1. monoclinic H1 O1 Sc1 [P2₁/c]: r2SCAN+rVV10 elastic shear modulus 58 GPa, modulus of elasticity 149 GPa
2. HfTi5GaBiH2 [P4/mmm]: DFT (PBEsol) elastic shear modulus 29 GPa, modulus of elasticity 82 GPa
3. CoB [Pnma]: r2SCAN meta-GGA elastic shear modulus 164 GPa, modulus of elasticity 422 GPa
4. tetragonal Au1 Te4 Tl1 Zn2 [I-42m]: r2SCAN meta-GGA elastic shear modulus 18 GPa, modulus of elasticity 48 GPa
5. ScHf2Pt3SnGeBi [Imm2]: r2SCAN meta-GGA elastic shear modulus 61 GPa, modulus of elasticity 160 GPa
6. 2H-silver gallium oxide: r2SCAN+rVV10 elastic shear modulus 48 GPa, modulus of elasticity 131 GPa
7. rhombohedral Li2 Mo1 O6 Ti1 [R3]: r2SCAN meta-GGA elastic shear modulus 56 GPa, modulus of elasticity 144 GPa
8. triclinic barium metasilicate [P-1]: r2SCAN meta-GGA elastic shear modulus 25 GPa, modulus of elasticity 66 GPa
9. rhombohedral Cd1 Na4 P2 [R-3m]: r2SCAN+rVV10 elastic shear modulus 14 GPa, modulus of elasticity 35 GPa
10. triclinic O8 Ta2 Zn1 Zr1 [P-1]: r2SCAN meta-GGA elastic shear modulus 95 GPa, modulus of elasticity 246 GPa
11. orthorhombic Ge4 N8 Nb1 W1 [Pmma]: r2SCAN meta-GGA elastic shear modulus 75 GPa, modulus of elasticity 182 GPa
12. L12 Co₃Pt: r2SCAN meta-GGA elastic shear modulus 100 GPa, modulus of elasticity 259 GPa
13. Cu2BeSiO4 [Pc]: r2SCAN meta-GGA elastic shear modulus 53 GPa, modulus of elasticity 143 GPa
14. monoclinic Mg5 N4 Ta1 [P2/c]: DFT (PBEsol) elastic shear modulus 50 GPa, modulus of elasticity 129 GPa
15. monoclinic Ag2 Lu1 Pd2 [C2/m]: r2SCAN meta-GGA elastic shear modulus 32 GPa, modulus of elasticity 89 GPa
16. orthorhombic K1 N8 Si4 Ta1 W1 [Pmm2]: r2SCAN meta-GGA elastic shear modulus 61 GPa, modulus of elasticity 159 GPa
17. monoclinic hafnium titanate [P2/c]: r2SCAN meta-GGA elastic shear modulus 67 GPa, modulus of elasticity 178 GPa
18. hexagonal Pt3 Ti2 Zr3 [P6₃/mcm]: r2SCAN meta-GGA elastic shear modulus 66.6 GPa, modulus of elasticity 176 GPa
19. monoclinic Os5 Sc1 Zr4 [C2/m]: r2SCAN meta-GGA elastic shear modulus 109 GPa, modulus of elasticity 278 GPa
20. orthorhombic Al1 Ge1 Lu1 O5 [Pbam]: r2SCAN meta-GGA elastic shear modulus 111 GPa, modulus of elasticity 282 GPa
21. monoclinic tristrontium tungstate [P2₁/c]: r2SCAN+U elastic shear modulus 54 GPa, modulus of elasticity 137 GPa
22. hexagonal Mo3 N6 W1 [P6₃/mcm]: r2SCAN meta-GGA elastic shear modulus 199 GPa, modulus of elasticity 479 GPa
23. orthorhombic As2 Cd1 Zn1 [Pca2₁]: r2SCAN meta-GGA elastic shear modulus 23 GPa, modulus of elasticity 61 GPa
24. cubic Ga1 Mg2 Ni1 [F-43m]: r2SCAN meta-GGA elastic shear modulus 21 GPa, modulus of elasticity 58 GPa